With r2SCAN, we obtain for NbSbO (space group P4/nmm) a net magnetization of 0.38 μ_B/atom.
With r2SCAN, we obtain for CuPd4O5 (space group Pm) a net magnetization of 0.00 μ_B/atom.
Calculations on Ba7O2H7Cl3 (space group R3m) with r²SCAN+rVV10 yield a net magnetization of 0.00 μ_B/atom.
Calculations on spinel Zr3N4 with PBE yield a net magnetization of 0.00 μ_B/atom.